Calculated properties

When Tl2Ag2TeS in P21/m, No. 11 is calculated with r2SCAN+rVV10, the magnetic moment is 0.00 μB/atom.